tetragonal ScSbSe3 (I4/m); r2SCAN+rVV10; E_form: -1.07 eV atom⁻¹
hexagonal Er5Si3 (P63/mcm); r2SCAN+rVV10; shear modulus: 63 GPa; E: 151 GPa